DFT results

compound & case & functional & remark & result \\
\hline
amorphous In-Ga oxide (In:Ga = 1:5) & In atom (bonded to 5 O; 2.50 Å from the defect) at an O vacancy (charge +2; the missing O was bonded to 2 In and 2 Ga; nearest metals Ga at 1.7 Å, Ga at 2.2 Å, In at 2.5 Å, In at 2.9 Å and Ga at 3.1 Å) & LAK on r2SCAN geometries & such values missed their lab check, which had only other elements; a learned potential made the glass; includes a lasting rearrangement of the glass & C_Q(¹¹⁵In) 175 MHz \\
amorphous SiO2 slab bearing 4.1 OH per square nanometer of surface & band of the O-H stretch of OH bonded to Hf (the higher in wavenumber of 2 such; one mode per cell) at the reacting site after the step O-H* + O-Hf(OH)3* → (O)2Hf(OH)2* + H2O (earlier: HfCl4 binds at O-H and loses Cl as HCl, then H2O replaces the grafted group's Cl with OH, releasing HCl (three times)), 1.5 nm² surface cell & r2SCAN+rVV10 & not checked against measurements; one small patch, and a learned potential made the glass; the product may have lower forms & IR intensity per cell from the dynamic dipole normal to the surface 170 km/mol \\